Simulation summary

CGe10SiSn4 (space group P1), biaxially strained by -1.5% in the (001) plane by r2SCAN => maximum first-shell bond length around carbon 2.261 angstrom, out-of-plane strain ε⊥ for the (001) orientation 1.060 %
V4CrCN4 (space group I4mm) by r2SCAN (remark: doubtful) => magnetic moment per atom 0.11 μB/atom